First-principles data

Q: What does r2SCAN+rVV10 give for a surface Si atom (bonded to 3 C, and to O of the adsorbate; 0.1 Å below the adsorbate-free surface's top heavy atom; one of 3 alike) beside adsorbed atomic O on clean 4H-SiC(11-20) surface (coverage 0.93 per nm²) (remark: a bond of the surface opens)?
A: The shortest bond length Si-C is 1.86 Å, the longest bond length Si-C is 1.91 Å and the bond length Si-O (to the adsorbate) is 1.82 Å.

Task: estimate the r2SCAN + harmonic transition-state theory result for an N dangling bond (backed by two Al and one Ga) near the interface of SiO2 on the polar faces of Al0.25Ga0.75N (0.8 Å into the Al0.25Ga0.75N from interface 2, the N face, (000-1), of Al0.25Ga0.75N against SiO2, total charge 0, reaction: N-H → bare N + H on a nearby anion) (remark: one path at one site in one model; only H's modes are counted, with one too many at the saddle; no tunnelling; not checked against measurements).
Answer: kinetic isotope effect on the forward rate, hydrogen over deuterium (at 125 °C) 1.6 and kinetic isotope effect on the forward rate, hydrogen over deuterium (at 400 °C) 1.3

Task: estimate the DD-PBE0 on HSE06 geometries result for a Rh substitutional on Mg (Rh_Mg) in rocksalt magnesia (charge +2, spin 1/2, about D4h symmetry, nucleus: Rh with 6 O at 1.99 to 2.04 Å, part of the defect and with the most spin).
Answer: net spin on the atom (in its Voronoi cell) 0.763 electrons

Task: estimate the BEEF-vdW on rev-vdW-DF2 geometries result for an ordered monolayer of the carboxylic acid C8H8O2 (R-COOH → RCOO* + ½ H2, R = benzyl) on pristine (111) facet of Cu (5.21 molecules per nm², 2 per cell) (remark: not checked against measurements).
Answer: reaction energy per molecule (from the uncoated surface and the gas, negative if favourable) -0.03 eV and work function of the uncoated surface 4.99 eV

Task: estimate the PBEsol on HSE06 geometries result for an Al substitutional on Si (Al_Si) in zircon-type ZrSiO4 (charge +1, spin 1, about C2 symmetry, nucleus: Zr with 8 O at 2.06 to 2.30 Å, 2.22 Å from the atom with the most spin, mean of 2 alike) (remark: a lower, rearranged state exists; not a gapped ground state in this method; the isotropic part is numerically unsure by about 3 MHz; the isotropic part lacks core polarization).
Answer: isotropic ⁹¹Zr hyperfine coupling a 3.06 MHz

Task: estimate the HSE06-D3//r2SCAN+rVV10 result for aniline adsorbed on fluorinated bixbyite In2O3(111), with 10.1 F per nm² (coverage 0.56 per nm², intact) (remark: not checked against measurements; one of several forms of this termination; a bond of the surface opens).
Answer: adsorption energy (negative if bound) -1.81 eV

Q: What does HSE06-D3(BJ)//r2SCAN+rVV10 give for the reaction O-H* + Si2Cl6 → O-Si(SiCl3)Cl2* + HCl (first ligand exchange; SiCl3 = trichlorosilyl) on hydroxylated α-Al2O3(0001), with 5.1 terminal OH and 5.1 bridging OH per nm² (1.37 nm² cell) (remark: r2SCAN+rVV10 missed its lab check on barriers; a higher saddle may lie on the way)?
A: The activation barrier (from the adsorbed state) is 0.16 eV, the transition-state energy (relative to the separated reactants) is -0.52 eV, the reverse barrier (from the adsorbed products) is 0.70 eV and the overall barrier (largest rise from any state to a later one, desorption included) is 0.26 eV.

Task: estimate the optB88-vdW on rev-vdW-DF2 geometries result for an ordered monolayer of the sulfonic acid C6H6O3S (R-SO3H → RSO3* + ½ H2, R = phenyl) on unmodified TiN (100) surface (3.74 molecules per nm², 1 per cell) (remark: this kind of calculation missed its lab check; such changes were mostly too negative; noisy by about 0.05 eV).
Answer: change in work function on coating 0.48 eV

Task: estimate the r2SCAN on HSE06 geometries result for Ca on Zr's site next to Cl on O's site in monoclinic ZrO2 [P21/c] (charge -2, spin 1/2, on the O site with 3 Zr at a mean 2.09 Å, about C1 symmetry, nucleus: O with 4 Zr at 2.16 to 2.29 Å, 3.75 Å from the atom with the most spin).
Answer: quadrupole coupling eQVzz/h of ¹⁷O -0.43 MHz and net spin on the atom (in its Voronoi cell) 0.024 electrons

Q: What does RPBE//r2SCAN+rVV10 give for the reaction C(CH3)3* → H* + CH2C(CH3)2(g) (β-hydride elimination; the group's β H atom goes to a surface Sb atom that is bonded to its site) at two bonded surface atoms (Ga-C(CH3)3 and bare Sb) on otherwise unpassivated GaSb(110) surface (1.58 nm² cell) (remark: not checked against measurements)?
A: The reaction energy (to the separated products) is 0.45 eV, the reaction energy (to the adsorbed products, before desorption) is 1.25 eV and the desorption energy of the gaseous product is -0.79 eV.

Q: What does r²SCAN give for Mn at an interstitial site (Mn_i) in hafnium dioxide [Pca21, orthorhombic] (remark: a lower state may be missing)?
A: The local moment on the Mn atom (charge +4, in its PAW sphere) is 2.69 μB, the local moment on the Mn atom (charge +3, in its PAW sphere) is 1.86 μB, the local moment on the Mn atom (charge +2, in its PAW sphere) is 0.98 μB and the local moment on the Mn atom (charge -2, in its PAW sphere) is 1.29 μB.

Q: What does DD-PBE0 on r2SCAN geometries give for an excess Ir atom in non-crystalline ZrSiO4 (charge 0, mean over cells) (remark: not checked against measurements; a learned potential made the glass; a lower path may be missing)?
A: The barrier to migrate 10 Å from its lowest site is 2.23 eV.

Q: What does LAK on r2SCAN geometries give for an O atom (bonded to 1 In and 3 Ga; to 3 Ga without the defect; 3.34 Å from the defect) at an O vacancy with one H 3.3 Å away (charge -1; as H on metal; the missing O was bonded to 1 In and 2 Ga; the metals nearest to the vacant site are In at 1.5 Å, Ga at 1.7 Å, Ga at 2.7 Å, Ga at 3.5 Å and In at 3.7 Å) in amorphous InGaO_x (In/Ga = 1/1) (remark: such values missed their lab check; a learned potential made the glass; metals trap two of the electrons, and in HSE06 such forms are almost never as stable as charge +1)?
A: The quadrupole coupling C_Q of ¹⁷O is 2.05 MHz.

Task: estimate the PBE0-D3(BJ)//ωB97X-D3(BJ) result for the protonolysis reaction NbHCl4(g) + H2(g) → NbH2Cl3(g) + HCl(g) (remark: the same calculation in ωB97M-V missed its lab check on activation energies; the saddle lies below the separated products).
Answer: activation enthalpy at 298 K (from separated reactants, singlet path) 116.3 kJ/mol

Q: What does r2SCAN with a full core hole give for an O atom (neighbours Zn at 1.94 Å (which has 4 O), Zn at 1.95 Å (4 O), Zn at 2.06 Å (4 O), In at 2.07 Å (5 O)) in amorphous InZnO_x (In/Zn = 1/2) (defect-free, quenched sample 6, 1 eV broadening, energy scale calibrated to ZnO's measured peak) (remark: not checked against measurements; a learned potential made the glass)?
A: The peak cross-section of the O K-edge absorption (1st of 2 peaks) is 1.04 Mb and the peak cross-section of the O K-edge absorption (2nd of 2 peaks) is 0.48 Mb.

Task: estimate the RPBE ΔSCF on r2SCAN+rVV10 geometries result for an F atom (bonded to Si; one of 2 alike) of intact adsorbed SiF2 on H/Ru(0001) (1 ML, fcc hollow) (coverage 0.99 per nm²) (remark: its lab check passed, but had no case like this; a bond of the surface opens).
Answer: core-level F 1s binding energy (from the Fermi level, calibrated to one measured line) 685.48 eV